DFT results

Within PBEsol, CdInGaSe4 [P222, No. 16] is found to have a hole mass (harmonic mean over directions) of 0.253 m_e, a shear modulus (Hill average) of 17.28 GPa, a Young's modulus (Hill average) of 44.90 GPa, a highest zone-centre vibration of the computed cell of 249.8 cm⁻¹, an energy of mixing from CdIn2Se4 and CdGa2Se4 in the P-42m structure of -1.182 meV/atom and a Poisson's ratio (Hill average) of 0.299.
Within PBE, ordered Mg0.5Cd0.5ZnSnO4 [Pm, No. 6] (remark: doubtful) is found to have a hole mass (harmonic mean over directions) of 1.894 m_e.
Within LDA, Tl3Cl2I [P-6m2, No. 187] is found to have a hole mass (harmonic mean over directions) of 0.397 m_e.
BiSbScFeO6 [R3, No. 146] was studied in PBEsol, where its hole mass (harmonic mean over directions) equals 6.223 m_e, its largest spin moment on one atom equals 3.914 μB and its energy of mixing from Bi2ScFeO6 and Sb2ScFeO6 in the R3 structure equals -1.319 meV/atom.
ordered Ga0.5Al1.5BAs3 [P31m, No. 157] was studied in WC, where its hole mass (harmonic mean over directions) equals 0.226 m_e.
Within LDA, an atomically thin sheet of MoSSe [Pm, No. 6] (layer number N = 1) (remark: doubtful) is found to have a hole mass (harmonic mean over directions) of 0.645 m_e.
Within PBE, ordered MgSn0.5Si0.5N2 [P21, No. 4] is found to have a hole mass (harmonic mean over directions) of 1.855 m_e.
A sheet of ScCl3 [R-3] (1 layer) was studied in vdW-DF-C09 (remark: doubtful), where its hole mass (harmonic mean over directions) equals 1.371 m_e.